First-principles data

According to r²SCAN on HSE06 geometries, a pair made of a vacant O site and a vacant O site in monoclinic hafnium oxide (charge -3, spin 1/2, on the O site with 4 Hf at a mean 2.20 Å and the O site with 4 Hf at a mean 2.20 Å, about Ci symmetry, nucleus: Hf with 5 O at 2.09 to 2.38 Å, 3.17 Å from the atom with the most spin, mean of 2 alike) (remark: hardly checked against measurements for such a metal; the orbital term is left out, and may be large; the isotropic part lacks core polarization) has an isotropic component of the ¹⁷⁷Hf hyperfine tensor of 44.8 MHz and a ¹⁷⁷Hf dipolar HFC A_dip (A∥ = A_iso + 2A_dip) of -3.65 MHz.